* GaScS₃, freestanding sheet, two monolayers in the same orientation, sulfur above gallium: PBE+D3(BJ) unit-cell parameter a 3.691 Å, mean nearest-neighbour distance 2.340 Å, z_max − z_min of the atomic positions 15.06 Å, center-to-center interlayer distance 9.023 Å
* tetragonal Sn₂Pd₂ZrHf (space group P4̄m2), (1+1) SL: PET-OMat-S (machine-learned potential) formation enthalpy -0.76 eV atom⁻¹